DFT results

RPBE predicts that the (001) face of orthorhombic PtMo<sub>5</sub>Ta<sub>6</sub> [Immm, orthorhombic] (remark: on the Ta2MoPt side of (001), next to Mo and Ta) has an energy of CH4's fragments side by side in RPBE of -0.55 eV.
RPBE predicts that the (102) face of tetragonal Al<sub>4</sub>IrPrSi<sub>2</sub> [P4/mmm, tetragonal] (remark: on (102), nearest to Al and Ir) has an energy of CH4's fragments side by side in RPBE of 0.15 eV.